Computed values

r²SCAN+rVV10 run on TlSeS(010) surface in #5 (remark: may be polar) finished: surface formation energy = 0.3 J m⁻²
r²SCAN+rVV10 run on ZnCuTe₂(111) surface in #122 finished: surface formation energy = 0.6 J m⁻²